Calculations on TiAu4 in I4/m with r2SCAN yield an occupation n_3d per Ti atom of 2.9, a band center ε_3d − EF of occupied Ti states of -2.37 eV, an occupation n_5d per Au atom of 9.7 and a band center ε_5d − EF of occupied Au states of -5.14 eV.
Calculations on Ba₂BiPd₄Sb₃ in P4̄m2 with r2SCAN+rVV10 yield an occupation n_6p per Bi atom of 3.4, a band center ε_6p − EF of occupied Bi states of -3.19 eV, an occupation n_5s per Sb atom of 1.7, a band center ε_5s − EF of occupied Sb states of -9.55 eV, an occupation n_5p per Sb atom of 3.8 and a band center ε_5p − EF of occupied Sb states of -3.01 eV.
With r2SCAN+rVV10, we obtain for C2H8Cl5Hg2N in P21/c an occupation n_2p per C atom of 3.2, a VBM-referenced center of mass of the occupied C 2p partial DOS of -4.64 eV, an occupation n_3p per Cl atom of 5.6 and a VBM-referenced center of mass of the occupied Cl 3p partial DOS of -1.63 eV.
With r2SCAN, we obtain for EuGe₃Pd in I4mm an occupation n_4s per Ge atom of 1.4, a band center ε_4s − EF of occupied Ge states of -8.53 eV, an occupation n_4p per Ge atom of 2.6 and a band center ε_4p − EF of occupied Ge states of -3.51 eV.
With r2SCAN+rVV10, we obtain for BaBr₆MgRb₂ in P2₁/c an occupation n_4p per Rb atom of 6.0, a VBM-referenced center of mass of the occupied Rb 4p partial DOS of -8.87 eV, an occupation n_5p per Ba atom of 6.0, a VBM-referenced center of mass of the occupied Ba 5p partial DOS of -10.94 eV, an occupation n_4p per Br atom of 5.8 and a VBM-referenced center of mass of the occupied Br 4p partial DOS of -0.84 eV.
With r2SCAN, we obtain for In₃LaRh in Pnma an occupation n_5d per La atom of 2.1, a band center ε_5d − EF of occupied La states of -2.08 eV, an occupation n_4f per La atom of 0.2, a band center ε_4f − EF of occupied La states of -1.28 eV, an occupation n_4d per Rh atom of 8.4 and a band center ε_4d − EF of occupied Rh states of -2.29 eV.
With r2SCAN+rVV10, we obtain for BaCuAsSe3 in P21/m an occupation n_5p per Ba atom of 6.0, a VBM-referenced center of mass of the occupied Ba 5p partial DOS of -13.62 eV, an occupation n_3d per Cu atom of 9.8, a VBM-referenced center of mass of the occupied Cu 3d partial DOS of -2.11 eV, an occupation n_4s per As atom of 2.0 and a VBM-referenced center of mass of the occupied As 4s partial DOS of -10.75 eV.
With r2SCAN+rVV10, we obtain for IrLa₃NSe in P2₁/m an occupation n_2p per N atom of 3.8, a band center ε_2p − EF of occupied N states of -2.46 eV, an occupation n_4p per Se atom of 4.6 and a band center ε_4p − EF of occupied Se states of -3.48 eV.
Calculations on AsCo₂PPd₂ in P4mm with r2SCAN yield an occupation n_3d per Co atom of 8.0, a band center ε_3d − EF of occupied Co states of -2.29 eV, an occupation n_4d per Pd atom of 9.2, a band center ε_4d − EF of occupied Pd states of -3.55 eV, an occupation n_4s per As atom of 1.6 and a band center ε_4s − EF of occupied As states of -12.73 eV.
Calculations on Cu₂S₃Ti in C2/m with r2SCAN yield an occupation n_3d per Cu atom of 9.7, a VBM-referenced center of mass of the occupied Cu 3d partial DOS of -2.53 eV, an occupation n_3d per Ti atom of 2.7, a VBM-referenced center of mass of the occupied Ti 3d partial DOS of -3.03 eV, an occupation n_3p per S atom of 4.7 and a VBM-referenced center of mass of the occupied S 3p partial DOS of -3.75 eV.
With r2SCAN+U, we obtain for PbCuF6 in P-1 an occupation n_6s per Pb atom of 0.8, a VBM-referenced center of mass of the occupied Pb 6s partial DOS of -7.46 eV, an occupation n_6p per Pb atom of 0.6, a VBM-referenced center of mass of the occupied Pb 6p partial DOS of -4.09 eV, an occupation n_3d per Cu atom of 9.0 and a VBM-referenced center of mass of the occupied Cu 3d partial DOS of -2.79 eV.
With r2SCAN+U, we obtain for SnW(PO4)2 in C2/m an occupation n_3p per P atom of 1.0, a VBM-referenced center of mass of the occupied P 3p partial DOS of -6.85 eV, an occupation n_2p per O atom of 5.0 and a VBM-referenced center of mass of the occupied O 2p partial DOS of -4.70 eV.
Calculations on Sn₃Sr₄Tl in Pmm2 with r2SCAN yield an occupation n_6s per Tl atom of 1.6, a band center ε_6s − EF of occupied Tl states of -6.54 eV, an occupation n_6p per Tl atom of 2.8, a band center ε_6p − EF of occupied Tl states of -1.44 eV, an occupation n_5s per Sn atom of 1.6 and a band center ε_5s − EF of occupied Sn states of -7.17 eV.
Calculations on CsN₄Na in I4₁/amd with r2SCAN yield an occupation n_5p per Cs atom of 6.0, a band center ε_5p − EF of occupied Cs states of -10.34 eV, an occupation n_2p per N atom of 3.4 and a band center ε_2p − EF of occupied N states of -7.50 eV.
With r2SCAN, we obtain for TaFe4Sn in F-43m an occupation n_5d per Ta atom of 4.2, a band center ε_5d − EF of occupied Ta states of -2.59 eV, an occupation n_3d per Fe atom of 6.8, a band center ε_3d − EF of occupied Fe states of -2.51 eV, an occupation n_5s per Sn atom of 1.3 and a band center ε_5s − EF of occupied Sn states of -8.74 eV.
With r2SCAN, we obtain for Y5CS4 in I4/mmm an occupation n_4d per Y atom of 2.1, an occupation n_2p per C atom of 3.4, a band center ε_2p − EF of occupied C states of -1.93 eV, an occupation n_3p per S atom of 4.7 and a band center ε_3p − EF of occupied S states of -5.35 eV.
With r2SCAN, we obtain for Ir₆PuSi₄ in P6̄m2 an occupation n_6d per Pu atom of 2.7, a band center ε_6d − EF of occupied Pu states of -4.12 eV, an occupation n_5f per Pu atom of 5.3, a band center ε_5f − EF of occupied Pu states of -1.33 eV, an occupation n_5d per Ir atom of 8.0 and a band center ε_5d − EF of occupied Ir states of -3.64 eV.
With r2SCAN+rVV10, we obtain for Sn₂(SO₄)F₂·H₂O in P2₁/c an occupation n_5s per Sn atom of 1.8, a VBM-referenced center of mass of the occupied Sn 5s partial DOS of -3.32 eV, an occupation n_5p per Sn atom of 0.9, a VBM-referenced center of mass of the occupied Sn 5p partial DOS of -3.83 eV, an occupation n_1s per H atom of 0.4 and a VBM-referenced center of mass of the occupied H 1s partial DOS of -8.15 eV.
With r2SCAN, we obtain for AlGa₃O₆ in P1̄ an occupation n_4s per Ga atom of 0.5, a VBM-referenced center of mass of the occupied Ga 4s partial DOS of -5.77 eV, an occupation n_4p per Ga atom of 0.7, a VBM-referenced center of mass of the occupied Ga 4p partial DOS of -3.56 eV, an occupation n_3p per Al atom of 0.6 and a VBM-referenced center of mass of the occupied Al 3p partial DOS of -3.62 eV.
Calculations on AlF₄In in C2/c with r2SCAN yield an occupation n_2p per F atom of 5.7 and a VBM-referenced center of mass of the occupied F 2p partial DOS of -5.34 eV.
With r2SCAN+rVV10, we obtain for C₂₈H₁₈N₄O₈Zn₂ in P1̄ an occupation n_2p per N atom of 3.5, a VBM-referenced center of mass of the occupied N 2p partial DOS of -5.23 eV, an occupation n_1s per H atom of 0.7, a VBM-referenced center of mass of the occupied H 1s partial DOS of -5.85 eV, an occupation n_3d per Zn atom of 9.9 and a VBM-referenced center of mass of the occupied Zn 3d partial DOS of -4.29 eV.
With r2SCAN+rVV10, we obtain for Na₂P₂Rb₂Se₆ in C2/m an occupation n_4p per Rb atom of 6.0, a VBM-referenced center of mass of the occupied Rb 4p partial DOS of -10.86 eV, an occupation n_3p per P atom of 3.0, an occupation n_4p per Se atom of 4.7 and a VBM-referenced center of mass of the occupied Se 4p partial DOS of -1.74 eV.
With r2SCAN, we obtain for Ag₂S₆SnV₃ in P6̄2m an occupation n_4d per Ag atom of 9.8, a band center ε_4d − EF of occupied Ag states of -4.39 eV, an occupation n_5s per Sn atom of 1.7, a band center ε_5s − EF of occupied Sn states of -6.47 eV, an occupation n_5p per Sn atom of 2.5 and a band center ε_5p − EF of occupied Sn states of -2.48 eV.
With r2SCAN, we obtain for BaRu₄Sn₆ in I4̄2m an occupation n_5p per Sn atom of 2.5 and a band center ε_5p − EF of occupied Sn states of -2.64 eV.